Compound; Space group; System; Theory; Remark; Result
reaction MnH(CO)5(g) → Mn(CO)5(g) + H(g); -; -; B2GP-PLYP-D3(BJ)//ωB97X-D3(BJ); not checked against measurements; bond dissociation energy at 0 K 2.54 eV
C adatom overlayer on Si-terminated MoSi2(112) (tetragonal phase); -; slab cell with a surface area of 1.24 nm²; rev-vdW-DF2; "the surface itself rearranges; may be far too high, as forms that rebuild the surface were set aside"; "work function at a coverage of 7.3 per nm² 4.87 eV; layer-averaged Bader charge of the adsorbates at a surface density of 7.3 nm⁻² -2.10 e; work function at a coverage of 8.9 per nm² 4.91 eV; layer-averaged Bader charge of the adsorbates at a surface density of 8.9 nm⁻² -2.15 e"
amorphous SiO2 with 4.1 OH/nm²; -; "reaction [C2H3O2]* + Hf(MeCp)2Me2 → Me* + [C2H3O2]Hf(MeCp)2Me (Hf(MeCp)2Me2 = dimethylbis(methylcyclopentadienyl)hafnium) at a full inhibitor layer of acetic acid (bound by AcOH + OH* → C2H3O2* + H2O; 3.4 per nm²), less one molecule per cell,, surface cell area 1.45 nm², p = 10 Pa"; transition-state theory on optB88-vdW//r²SCAN+rVV10; "not checked against measurements; from a constrained structure, not a true saddle; one patch of a glass that a learned potential made; the slab has a lower form; with estimated vibrations"; "log10 of the net rate per site in s⁻¹ at 150 °C, ignoring competing reactions -6.3; log10 of the net rate per site in s⁻¹ at 250 °C, ignoring competing reactions -5.7; log10 of the net rate per site in s⁻¹ at 350 °C, ignoring competing reactions -5.3"
clean TiN(100); -; "C atom (bonded to 2 H and 2 C; one of 2 alike) of intact adsorbed tricarbonyl(1,3-cyclohexadiene)ruthenium, adsorbate coverage of 0.86 per nm²"; r²SCAN on r²SCAN+rVV10 geometries; "the hole is probably overscreened in this small cell; a charge-transfer final state, so the main line may lie higher"; "net Bader charge of the core-ionized carbon atom, core-hole charge included -1.07 e; increase in the adsorbate's Bader electron population with the core hole (an overestimate of the charge transfer) 0.63"
Cu at the Σ13 (510)[001] symmetric tilt grain boundary in bcc Mo; -; solute concentration at the boundary of 1 atom/0.76 nm²; RPBE; only its sign in r2SCAN was checked against measurements; solute-induced change in the work of separation per solute atom in the Rice-Wang model, lowest-energy site on either fracture surface (negative = embrittling) -0.96 eV
slab model of the monoclinic ZrO2 (110) surface (P21/c, free-standing, 8 cation layers); -; H2O adsorbed on both faces, 3 per 39 Å² on each; r²SCAN+rVV10; not checked against measurements; "percentage change from bulk in the separation of cation layers 1 and 2 (labelled from the surface inwards, mean of upper and lower faces) 3.7 %; percentage change from bulk in the separation of cation layers 2 and 3 (labelled from the surface inwards, mean of upper and lower faces) -2.1 %; percentage change from bulk in the separation of cation layers 3 and 4 (labelled from the surface inwards, mean of upper and lower faces) 2.2 %; percentage change from bulk in the separation of cation layers 4 and 5 (labelled from the surface inwards, mean of upper and lower faces) -1.0 %"
Rh; Fm-3m; Si on Rh's site; DFT (r2SCAN); not checked against measurements; E_sol(Si) vs. bulk Si -1.44 eV
layer-ordered wurtzite AlN with In on 25% of cation sites, filling one basal plane after the next adjacent one; -; fully relaxed Al36In12N48 supercell, single-domain; DFT-PBEsol; the same calculation in r2SCAN+rVV10 missed its lab check; "d33 4.9 pm/V; d31 -2.4 pm/V; d15 -5.4 pm/V; d33,f piezo coefficient of a clamped thin film (c-axis direction) 3.52 pm/V"